Task: estimate the r2SCAN+rVV10 result for the reaction Mo(PhEt)(PhEt·H)* + H2 → Mo(PhEt·H)(H2)* + PhEt (with the co-reactant's H-H bond parted) on amorphous SiO2 with 4.1 OH per nm², carrying the product of O-H* + Mo(PhEt)2 → O-Mo(PhEt)(PhEt·H)* (1.45 nm² cell) (remark: not checked against measurements; one patch of a glass that a learned potential made; the precursor's own reaction is doubtful; the slab has a lower form).
Answer: reaction energy (from the separated reactants to the separated products, with the surface annealed) 1.37 eV

Q: What does rev-vdW-DF2//r2SCAN+rVV10 give for the reaction Hf(OiPr)4 → C12H27HfO4* + H* (by C-H scission; Hf(OiPr)4 = tetraisopropoxohafnium) at a full inhibitor layer of aniline (bound by aniline → C6H6N* + ½ H2; 2.0 per nm²) on bare W(110) surface (1.48 nm² cell) (remark: not checked against measurements; no path to this product was searched)?
A: The reaction energy (from the separated reactants to the adsorbed products) is -1.59 eV.

Task: estimate the r2SCAN+rVV10//rev-vdW-DF2 result for the formation of C2H6* and Zn* from Zn(C2H5)* and H* on Mo(110) (remark: this method puts whole depositions too far uphill).
Answer: reaction energy (each species adsorbed separately) 0.09 eV

Task: estimate the rev-vdW-DF2 result for the reaction ZnCl2* → ZnCl* + Cl* on Cu(111) (remark: this method puts whole depositions too far uphill).
Answer: reaction energy (each species adsorbed separately) -0.30 eV

Task: estimate the r2SCAN+rVV10//rev-vdW-DF2 result for CH3* dissociation to CH2* + H* at the (111) surface of rhodium (remark: not checked against measurements; the slab's lower magnetic state isn't used).
Answer: reaction energy (each species adsorbed separately) -0.23 eV

Task: estimate the HSE06-D3(BJ)//r2SCAN+rVV10 result for the reaction phenol → OPh* + H* (by O-H scission) on a-Al2O3 slab with 7.2 surface OH per nm² (1.11 nm² cell) (remark: not checked against measurements; one patch of a glass that a learned potential made; the slab has a lower form).
Answer: reaction energy (from the separated reactants to the adsorbed products) -1.18 eV

Task: estimate the optB88-vdW//rev-vdW-DF2 result for breakdown of CH2C(C)CO already adsorbed on ruthenium (10-15) into CH2CC* and CO* (remark: not checked against measurements).
Answer: reaction energy (each species adsorbed separately) -0.96 eV

Task: estimate the optB88-vdW//rev-vdW-DF2 result for the dissociation of adsorbed CH3CCHC(CH2)O into adsorbed CH3CCHCCH2 and O on the Ni/Si-terminated NiSi(111) surface (remark: not checked against measurements).
Answer: reaction energy (each species adsorbed separately) -1.34 eV

Task: estimate the optB88-vdW//r2SCAN+rVV10 result for the reaction O-H* + Hf(NMe2)4 → O-Hf(NMe2)3* + HNMe2 (Hf(NMe2)4 = tetrakis(dimethylamido)hafnium) at a full inhibitor layer of ethanol (bound by EtOH + OH* → C2H5O* + H2O; 3.4 per nm²) on amorphous MoO3, OH coverage 4.1 nm⁻² (native MoOx model) (1.46 nm² cell) (remark: not checked against measurements; a structure isn't fully relaxed; may be too low, as electrons probably enter the slab's coarsely sampled conduction band; one patch of a glass that a learned potential made).
Answer: reaction energy (from the separated reactants to the adsorbed products) -2.97 eV

Q: What does optB88-vdW//rev-vdW-DF2 give for Al(CH2CHCH2)(C2H5)2* → Al(C2H5)2* + CH2CHCH2* on Al/Rh-terminated RhAl(110) (remark: this method puts whole depositions too far uphill)?
A: The reaction energy (each species adsorbed separately) is -0.30 eV.

Q: What does r2SCAN+rVV10 give for the reaction Si-H + H2O → Si-OH + H2 of one molecule with one Si-H bond in hydrogenated amorphous silicon carbide (a-SiC:H, 42 at.% H, Si40C44H60 cell) (at one 1.48 Å bond picked as typical, with the attacked Si bonded to H at 1.48, C at 1.92, C at 1.93 and C at 2.03 Å, and the leaving H to 1 Si) (remark: this method missed its lab check on reaction energies; the glass is a bond-switching model)?
A: The reaction energy (from the free gas and the empty glass, with the by-product removed to the gas, negative if favourable) is -0.69 eV.

Task: estimate the rev-vdW-DF2 result for the reaction Mo(NH)I2* → Mo(NH)I* + I* on Mo/N-terminated β-Mo2N(001) (remark: this method puts whole depositions too far uphill; the program warned about an electronic state).
Answer: reaction energy (each species adsorbed separately) -0.58 eV

Q: What does PBE0-D3(BJ) on r2SCAN+rVV10 geometries give for the reaction P-O + H2O → P-OH + H-O of one molecule with one P-O bond in P-doped amorphous SiO2 (PSG) with eight Si atoms for every P atom (simulation cell Si32P4O74) (at one 1.57 Å bond picked as typical, with the attacked P bonded to 4 O, and the leaving O to 1 P and 1 Si at an angle of 132° to the bond) (remark: the same calculation in r2SCAN+rVV10 missed its lab check on reaction energies; the glass is a bond-switching model)?
A: The reaction energy (from the free gas and the empty glass, negative if favourable) is 0.06 eV.

Q: What does RPBE//rev-vdW-DF2 give for the reaction CHNH2* → NH2* + CH* on Mo/Si-terminated tetragonal MoSi2(110) (remark: not checked against measurements)?
A: The reaction energy (each species adsorbed separately) is -1.31 eV.

Q: What does ωB97M-V//r2SCAN+rVV10 give for the reaction O-H* + SiMe3(OMe) → O-SiMe3* + MeOH (SiMe3(OMe) = methoxytrimethylsilane) on a-HfO2 slab with 6.7 surface OH per nm² (1.19 nm² cell) (remark: not checked against measurements; one patch of a glass that a learned potential made)?
A: The reaction energy (from the separated reactants to the adsorbed products) is -1.20 eV, the reaction energy (from the separated reactants to the separated products) is -0.39 eV and the desorption energy of the gaseous product is 0.81 eV.

Task: estimate the r2SCAN+rVV10 result for the reaction H* + H* → H2(g) (recombinative desorption) at neighbouring atoms of two dimers in one row (Si-H and Si-H) on otherwise clean silicon(001)-2×1, strained by +1.5% in-plane (2.44 nm² cell) (remark: not checked against measurements; a bare dimer is flat rather than buckled in some state; on this stretched face a flat dimer may be lower).
Answer: reaction energy (to the separated products) 2.05 eV, reaction energy (to the adsorbed products, before desorption) 2.09 eV and desorption energy of the gaseous product -0.04 eV

Q: What does rev-vdW-DF2 give for CH2CHCHCHO* dissociation to CH2CHCHCO* + H* at the (211) surface of iridium (remark: not checked against measurements)?
A: The reaction energy (each species adsorbed separately) is 0.02 eV.

Q: What does rev-vdW-DF2 give for the dissociation of adsorbed CHNH2 into adsorbed CNH2 and H on the Al/Ni-terminated NiAl(110) surface (remark: not checked against measurements)?
A: The reaction energy (each species adsorbed separately) is 0.14 eV.

Q: What does optB88-vdW//rev-vdW-DF2 give for cleavage of hydrogen from surface-bound CHNH2, with CHNH and H both staying adsorbed, on RuAl(100) terminated by aluminum (remark: not checked against measurements)?
A: The reaction energy (each species adsorbed separately) is -0.70 eV.

Q: What does rev-vdW-DF2 give for Al(CH3)3I* + Cu* → Al(CH3)2I* + Cu(CH3)* on Al-terminated θ-CuAl2(001) (remark: this method puts whole depositions too far uphill; the surface itself rearranges)?
A: The reaction energy (each species adsorbed separately) is -0.38 eV.

Task: estimate the optB88-vdW//rev-vdW-DF2 result for the reaction TaH3Cp2* → TaH2Cp2* + H* on Si-terminated TaSi2(10-12) (remark: this method puts whole depositions too far uphill).
Answer: reaction energy (each species adsorbed separately) -0.88 eV

Q: What does rev-vdW-DF2//r2SCAN+rVV10 give for the reaction [C2H5O]* + MoO2Cl2 → Cl* + [C2H5O]MoO2Cl at a full inhibitor layer of ethanol (bound by EtOH + OH* → C2H5O* + H2O; 4.1 per nm²) on a-TiO2 slab with 4.1 surface OH per nm² (1.46 nm² cell) (remark: not checked against measurements; in the adsorbed product the ligand only bridges to the surface; one patch of a glass that a learned potential made)?
A: The reaction energy (from the separated reactants to the adsorbed products) is -0.78 eV.

Task: estimate the HSE06-D3(BJ)//r2SCAN+rVV10 result for the reaction C4H7O2* + H* → nPrCOOH at a full inhibitor layer of butanoic acid (bound by nPrCOOH + NH2* → C4H7O2* + NH3; 4.3 per nm²) on amorphous Si3N4 with 4.3×10¹⁴ cm⁻² NH2 and 4.3×10¹⁴ cm⁻² NH (1.16 nm² cell) (remark: r2SCAN+rVV10 missed its lab check on layers' densities and losses; its edge-sharing tetrahedra may be unusually reactive; one patch of a glass that a learned potential made; the slab has a lower form).
Answer: reaction energy (to the adsorbed products) 2.56 eV, reaction energy (to the separated products) 4.35 eV and desorption energy of the gaseous product 1.79 eV

Task: estimate the optB88-vdW//rev-vdW-DF2 result for the reaction Al(CH3CH(CH2)CH3)(iPr-amd)* → Al(CH3CH(CH2)CH3)* + iPr-amd* on Al/Co-terminated CoAl(110) (iPr-amd: N,N'-diisopropylacetamidinate) (remark: this method puts whole depositions too far uphill).
Answer: reaction energy (each species adsorbed separately) 0.18 eV